Compound, Symmetry, System, Method, Remark, m_e* [m_0]
trigonal Cd5 S3 Se3 Zn1, #156, -2.25% equibiaxial strain in (10-10), DFT (PBEsol), -, 0.09
tetragonal Ag2 Mg1 Si1 Te4, #121, -1% strain applied along the [110] axis, N12, -, 0.11
cubic Fe1 Ge1 Ru1 Ti1, #216, -, DFT (r2SCAN), doubtful, 1.28
C2H8CoN2O4Te2, P21/c, at 8 GPa, r²SCAN+rVV10, -, 0.87
orthorhombic O9 Sr3 Ti2 Zr1, #65, 6 GPa, WC, -, 0.56
monoclinic C10H6B2F4N4, #12, 6 GPa, rVV10, doubtful, 3.77
orthorhombic Bi1 Mg2 O6 P1, #63, -, DFT (r2SCAN), -, 0.83
C22H24S4, P-1, -, HSE06+D3(BJ), doubtful: the cell isn't fully relaxed, 6.58
LaScAl2O6, P4/mmm, +0.75% shear strain between [100] and [001], DFT (LDA), -, 0.64
hexagonal Na1 O2 Ta1, #194, -, vdW-DF-C09, -, 2.32
orthorhombic Mg2 Pb3 S3 Se2, #44, -, DFT (PBEsol), -, 0.25
tetragonal Br1 Lu3 O4, #123, -, DFT (PBEsol), -, 0.33